Simulation summary

1. monocation [VO(H3SiO4)2(H2O)3]⁺ in water solution, distorted octahedral, singlet, ligand bound by 2 O, protonated at O ×6; ligand, in any protonation state: silicate: B3LYP-D4/C-PCM with no outer waters shortest V–O bond distance to the ligand 1.776 Å, longest V–O(ligand) bond length 1.786 Å, V–oxo bond length 1.570 Å, minimum V–O(H2O) bond distance 2.083 Å, longest V–OH2 bond length 2.313 Å